DFT results

Ba/Nb co-substituted Pca2₁ Hf0.5Zr0.5O2 (Ba on 6.25% of cation sites, Nb on 12.5% of cation sites), stress-free, one quasi-random Hf13Zr13Nb4Ba2O64 cell, single domain, axis 1 the long one and 3 along the polarization as counted from fluorite by r2SCAN (remark: not checked against measurements) => elastic constant C44 82 GPa, elastic constant C55 68 GPa, elastic constant C66 99 GPa
ZrO2 in the polar orthorhombic Pca2_1 structure with Se substituted on 3.12% of the anion sites, stress-free, Zr32O62Se2 cell, single domain, axis 1 the long one and 3 along the polarization as counted from fluorite by r2SCAN (remark: not checked against measurements) => elastic constant C44 56 GPa, elastic constant C55 80 GPa, elastic constant C66 115 GPa
Ba/Ta co-substituted Pca2₁ HfO2 (Ba on 3.12% of cation sites, Ta on 6.25% of cation sites), stress-free, one quasi-random Hf29Ta2BaO64 cell, single domain, axis 1 the long one and 3 along the polarization as counted from fluorite by HSE06 (remark: not checked against measurements) => elastic constant C44 93 GPa, elastic constant C55 84 GPa, elastic constant C66 126 GPa
polar orthorhombic (Pca21) ZrO2 with Sc on 12.5% of the cation sites and compensating vacancies on 3.12% of the O sites, (111) film at 0% biaxial strain, one quasi-random Zr28Sc4O62 cell, single domain, axis 1 the long one and 3 along the polarization as counted from fluorite by PBEsol (remark: not checked against measurements) => elastic constant C44 58 GPa, elastic constant C55 54 GPa, elastic constant C66 79 GPa